monoclinic Ti2TeSe6 (space group No. 12) | HSE06+D3(BJ) | calculated VBM–CBM gap 0.46 eV
tetragonal Li5PS (space group No. 123), As_P center, 1-in-8 replacement | DFT (r2SCAN) | calculated width of the largest electronic gap close to E_F 1.827 eV | calculated energy of the lowest unoccupied state relative to the highest occupied state 1.827 eV
CoAu5 (space group P4/mmm), (101) surface, 11.1 Å film | DFT (r2SCAN) | average DOS within approximately ±0.2 eV of the Fermi level 0.404 states/eV per atom | spin polarization P close to the Fermi level -21.06 % | largest single-site spin moment (m_max) 2.163 μ_B
IrPdCuGa (space group F-43m), neutral Ga vacancy, 32-atom cell, from the pure elements | hybrid DFT (HSE06) (remark: doubtful: it includes the strain energy of another functional's geometry) | defect formation enthalpy ΔH_f 4.38 eV